DFT results

Formula, Symmetry, System, Functional, Remark, Result
m-hafnium oxide, -, "Nb–O complex (Nb(Hf)–Oᵢ), most stable configuration of each charge state", r2SCAN, not checked against measurements, "lowest principal value of the elastic dipole (positive if it expands the crystal) (charge -1, Fermi level at the valence band top) -5.9 eV; middle principal value of the elastic dipole (positive if it expands the crystal) (charge -1, Fermi level at the valence band top) -2.6 eV; highest principal value of the elastic dipole (positive if it expands the crystal) (charge -1, Fermi level at the valence band top) 5.6 eV"
otherwise H-covered Si(110), -, "band of the symmetric B-Cl stretch of Cl bonded to B (mixed with the Si-B stretch of B bonded to two Cl and Si; the higher in wavenumber of 2 such; one mode per cell) at the reacting site after the step BCl3(g) → BCl2* + Cl* (at two bonded surface atoms (bare Si and bare Si)), 1.3 nm² cell", r2SCAN+rVV10, not checked against measurements; the product may have lower forms, "infrared intensity (per cell, field normal to the surface) 53 km/mol"
clean Ir(111) surface, -, "band of the rock of CH2 bonded to C and Ir (mixed with the skeletal bend at C bonded to three C and Ru; twist of CH2 bonded to C and Ir; one mode per cell) at the reacting site after the step Ru(EtCp)2 → C14H17Ru* + H* (Ru(EtCp)2 dissociates at a C-H bond of an ethyl's CH3), 1.0 nm² supercell", rev-vdW-DF2, such values missed their lab check in r2SCAN+rVV10; the product may have lower forms, harmonic wavenumber 743 cm-1
Cu diffusion along the coincidence interface of Ru(0001) with O-terminated α-quartz SiO2(0001), -, "13:4 supercell match, relative rotation 13.9°, with the strain (-0.9% and -0.9%) applied to SiO₂", PBEsol, the same calculation in r2SCAN missed its lab check; an idealized interface, "activation energy including any defect formation (along [2-1-10]) 1.22 eV; activation energy including any defect formation (along [01-10]) 1.22 eV; activation energy in the easiest direction minus the bulk's -3.80 eV; activation energy in the easiest direction minus the bulk's, plus the segregation energy -4.80 eV"
Ta (tantalum), "P4₂/mnm, No. 136", interstitial C diffusion, RPBE on rescaled r2SCAN geometries, the same calculation in r2SCAN missed its lab check on diffusivities, migration barrier for diffusion in three dimensions (without zero-point energy) 0.98 eV; migration barrier for diffusion in three dimensions (with zero-point energy from r2SCAN) 0.96 eV
Ga vacancy near the interface of SiO₂ on the polar faces of Al₀.₂₅Ga₀.₇₅N, -, "Al₀.₂₅Ga₀.₇₅N side of interface 1 (metal face (0001), against SiO₂), 5.8 Å deep, coordinated by 4 N", TASK, one site in one model; the defect moves or rebonds away from this site; includes a wider rearrangement of the stack; not converged with the cell's size; an unsure charge correction; the same calculation in HSE06 missed its lab check, transition level above valence band of Al0.25Ga0.75N (+3/0) 0.25 eV
SiC (silicon carbide), "P6₃mc, No. 186", "Si_i at the C core of the vacancy-type Frank partial, 4H polytype, b = 1/4[0001], line direction ⟨11-20⟩, fault plane (0001), lowest-energy core found, one defect every 12.3 Å along the line", r2SCAN, this method missed its lab check in Si; may include the metastable core's own relaxation, "binding energy to the dislocation (positive if they attract, Fermi level 0.57 eV above the valence band) 6.96 eV; binding energy to the dislocation (positive if they attract, Fermi level 1.74 eV above the valence band) 8.37 eV"
Mn 5-atom cluster supported on TiN(111) with a complete O layer occupying the next layer of N sites, -, "most stable structure located, not reacted with the substrate", r2SCAN+rVV10, this method missed its lab check; an idealized termination, binding energy per atom against isolated adatoms (positive if bound) -0.06 eV; energy to detach one atom as an isolated adatom -0.25 eV; binding energy per atom against free atoms (positive if bound) 2.66 eV; energy to split into adsorbed clusters of 3 and 2 atoms -0.21 eV
AlAs, F-43m, "under a constant hydrostatic tension of 2 GPa, in tension along [100], other stresses relaxed, stress and strain counted from the hydrostatic state", r2SCAN, -, true tensile stress (at 30% tensile strain) 23.5 GPa; true tensile stress (at 32.5% tensile strain) 23.8 GPa; true tensile stress (at 35% tensile strain) 24.0 GPa; true tensile stress (at 37.5% tensile strain) 23.8 GPa; true tensile stress (at 40% tensile strain) 23.1 GPa
a-In–Ga–Zn–O with cation ratio In:Ga:Zn = 1:4:1, -, "O atom (neighbours Ga at 1.77 Å (which has 4 O), Zn at 1.89 Å (3 O), Zn at 1.97 Å (4 O); 2.94 Å from the defect) at an O vacancy (charge +2; the missing O was bonded to 3 Ga; nearest metals Ga at 2.3 Å, Ga at 2.3 Å, Ga at 2.9 Å, Zn at 3.0 Å and Ga at 3.0 Å)", LAK on r2SCAN geometries, such values missed their lab check; a learned potential made the glass; includes a lasting rearrangement of the glass, quadrupole coupling C_Q of ¹⁷O 4.35 MHz; field-gradient asymmetry η 0.78
clean α-Al₂O₃(0001), -, "reaction AlCl3(py)* + 3 H* (on O) → Al vacancy holding 3 H + AlCl3(py)(g) (py = pyridine) at a top Al atom (originally bonded to 3 O), surface unit cell of 1.37 nm²", r2SCAN+rVV10, not checked against measurements; a state may be metastable, desorption energy of the etch product 2.69 eV
a-In–Ga–Zn–O with cation ratio In:Ga:Zn = 5:1:3, -, "O atom (bonded to 2 In and 1 Zn; 3.05 Å from the defect) at an O vacancy with one H 3.0 Å away (charge -1; as H on metal; the missing O was bonded to 1 Ga and 2 Zn; the metals nearest to the vacant site are Ga at 1.6 Å, Zn at 1.7 Å, Zn at 2.0 Å, Zn at 3.0 Å and Zn at 3.2 Å)", r2SCAN, "such values missed their lab check; a learned potential made the glass; it may ionize in a larger cell; metals trap two of the electrons, and in HSE06 such forms are almost never as stable as charge +1", quadrupole coupling C_Q of ¹⁷O 5.71 MHz; field-gradient asymmetry η 0.41
wurtzite-phase Al₀.₈₆Sc₀.₁₄N (0001) layer between two grounded N-terminated MoN (0001) contacts, -, "8 cation layers thick, ordered alloy with zigzag minority-cation chains, NiAs-type MoN strained to match the film, abrupt interfaces, single domain", TASK on r2SCAN+rVV10 geometries, the same calculation in HSE06 missed its lab check; an electrode reconstructed; sensitive to spin, electron barrier (interface that the polarization points away from) 3.26 eV; electron barrier (interface that the polarization points toward) 4.08 eV; hole barrier (interface that the polarization points away from) 1.31 eV; hole barrier (interface that the polarization points toward) 0.48 eV
β-gallium oxide, -, "Be–Hf complex (Be(Ga)–Hf(Ga)), charge 0, on the Ga site with 6 O at 1.94 to 2.08 Å and the Ga site with 4 O at 1.84 to 1.87 Å, atom: Hf with 6 O at 1.97 to 2.25 Å, part of the defect", r2SCAN ΔSCF, "such values missed their lab check, which had only other elements; the frozen core may make Hf's shifts 10 to 20% too large", core-level Hf 4f binding-energy shift (relative to Hf on Ga's site at charge +1) -0.47 eV; initial-state part of the Hf 4f shift (relative to Hf on Ga's site at charge +1) -0.47 eV; final-state (screening) part of the Hf 4f shift (relative to Hf on Ga's site at charge +1) 0.00 eV
hydrolysis of the Si–N bond in the silicon nitride cluster model Si(OH)₃-NHSiH₃ by water in aqueous solution, -, "4 additional explicit water molecules, pure water, associative mechanism", ωB97M-V/C-PCM//B3LYP-D4, this method missed its lab check, Gibbs energy of the product complex relative to the separated reactants (25 °C) -15.4 kJ/mol
SiH₃Cl adsorbed on the CH₃-precovered Si-terminated NbSi₂(101̄2) surface (7.8 CH₃/nm²), -, 1.53 nm² surface supercell, optB88-vdW//rev-vdW-DF2, "the same calculation in rev-vdW-DF2 missed its lab check on clean surfaces; the surface itself rearranges; the layer rearranges into a higher form than its reference, and a lower one may exist; may include a further rebuilding of the surface", adsorption energy (negative if bound) -0.16 eV